Within DFT-r2SCAN, O2Se (space group No. 135) is found to have a density of 4.05 g/cm^3, a formation energy ΔEcp relative to the most competing phases of -206 meV/atom and an atomization energy per atom of 3.44 eV/atom. When it is measured, the density is 4.161 g/cm³ (downeyite, X-ray). Within DFT-r2SCAN, ullmannite-type PdSSb is found to have a density of 7.10 g/cm^3, a formation energy ΔEcp relative to the most competing phases of -49 meV/atom, an atomization energy per atom of 3.65 eV/atom and a DOS at EF of 0.35 per eV per atom. Within DFT-HSE06, O12Pb3SrTi4 (space group No. 107) is found to have a density of 6.73 g/cm^3. NaPZn (space group No. 194) was studied in DFT-r2SCAN, where its density equals 3.32 g/cm^3, its formation energy ΔEcp relative to the most competing phases equals -104 meV/atom and its atomization energy per atom equals 2.53 eV/atom. Nb2Ni (space group No. 140) was studied in DFT-r2SCAN, where its density equals 8.69 g/cm^3, its formation energy ΔEcp relative to the most competing phases equals -18 meV/atom, its atomization energy per atom equals 6.01 eV/atom and its DOS at EF equals 1.18 per eV per atom. Within DFT-r2SCAN, Sr4Pt3 (space group P4/mmm) is found to have a density of 7.83 g/cm^3, a formation energy ΔEcp relative to the most competing phases of 72 meV/atom, an atomization energy per atom of 4.22 eV/atom and a DOS at EF of 0.26 per eV per atom. Within DFT-r2SCAN, La3Th5P8 (space group R-3m) is found to have a density of 7.25 g/cm^3, a formation energy ΔEcp relative to the most competing phases of 4 meV/atom, an atomization energy per atom of 6.07 eV/atom and a DOS at EF of 0.36 per eV per atom. Within r2SCAN+rVV10, MoO4Tl2 (space group No. 19) is found to have a density of 7.12 g/cm^3 and an atomization energy per atom of 4.83 eV/atom. Within DFT-r2SCAN, AgBiS2 (space group R-3m) is found to have a density of 7.11 g/cm^3, a formation energy ΔEcp relative to the most competing phases of 10 meV/atom and an atomization energy per atom of 3.08 eV/atom. Measurements on AgBiS2 (matildite, P-3m1) find a density of 6.9 g/cm³. Within r2SCAN+rVV10, MgCl2·2H2O (space group No. 12) is found to have a density of 1.99 g/cm^3, a formation energy ΔEcp relative to the most competing phases of -5 meV/atom and an atomization energy per atom of 3.68 eV/atom. HgRuZn2 (space group No. 225) was studied in DFT-r2SCAN, where its density equals 11.92 g/cm^3, its atomization energy per atom equals 2.25 eV/atom and its DOS at EF equals 0.335 per eV per atom. NaMgIn2 (space group P4/mmm) was studied in DFT-r2SCAN, where its density equals 4.73 g/cm^3, its formation energy ΔEcp relative to the most competing phases equals 20 meV/atom, its atomization energy per atom equals 2.08 eV/atom and its DOS at EF equals 0.34 per eV per atom. C2CdInTi4 (space group No. 187) was studied in DFT-r2SCAN, where its density equals 6.14 g/cm^3, its atomization energy per atom equals 5.39 eV/atom and its DOS at EF equals 0.397 per eV per atom. Within DFT-r2SCAN, MgNi3Be2 (space group P4/mmm) is found to have a density of 5.89 g/cm^3, a formation energy ΔEcp relative to the most competing phases of 43 meV/atom, an atomization energy per atom of 4.19 eV/atom and a DOS at EF of 0.25 per eV per atom. CaNa4Sb2 (space group No. 166) was studied in r2SCAN+rVV10, where its density equals 3.17 g/cm^3, its formation energy ΔEcp relative to the most competing phases equals 37 meV/atom and its atomization energy per atom equals 2.46 eV/atom. Within DFT-r2SCAN, CeRu2P2 (space group I4/mmm) is found to have a density of 8.31 g/cm^3, an atomization energy per atom of 5.78 eV/atom and a DOS at EF of 0.61 per eV per atom. BNbSi (space group No. 63) was studied in DFT-r2SCAN, where its density equals 6.22 g/cm^3, its formation energy ΔEcp relative to the most competing phases equals 40 meV/atom, its atomization energy per atom equals 6.37 eV/atom and its DOS at EF equals 0.13 per eV per atom. Within DFT-r2SCAN, Ag2Lu5Pd4Y2 (space group No. 139) is found to have a density of 9.89 g/cm^3, a formation energy ΔEcp relative to the most competing phases of 24 meV/atom, an atomization energy per atom of 4.65 eV/atom and a DOS at EF of 0.59 per eV per atom. AcB6 (space group No. 229) was studied in DFT-r2SCAN, where its density equals 6.78 g/cm^3, its formation energy ΔEcp relative to the most competing phases equals 575 meV/atom, its atomization energy per atom equals 5.84 eV/atom and its DOS at EF equals 0.26 per eV per atom. CuF2O2Ta (space group No. 63) was studied in r2SCAN+rVV10, where its density equals 6.85 g/cm^3 and its atomization energy per atom equals 5.90 eV/atom. CsWF7 (space group Pa-3) was studied in DFT-r2SCAN, where its density equals 4.97 g/cm^3, its formation energy ΔEcp relative to the most competing phases equals -96 meV/atom and its atomization energy per atom equals 4.67 eV/atom. Within DFT-r2SCAN, TbTe (space group No. 225) is found to have a density of 8.11 g/cm^3, a formation energy ΔEcp relative to the most competing phases of 34 meV/atom and a DOS at EF of 0.55 per eV per atom. Sr2ZrO3 (space group Immm) was studied in DFT-r2SCAN, where its density equals 5.16 g/cm^3, its formation energy ΔEcp relative to the most competing phases equals 88 meV/atom and its DOS at EF equals 0.15 per eV per atom. Within DFT-r2SCAN, Au2Be2Pb (space group No. 139) is found to have a density of 11.95 g/cm^3, an atomization energy per atom of 3.50 eV/atom and a DOS at EF of 0.27 per eV per atom.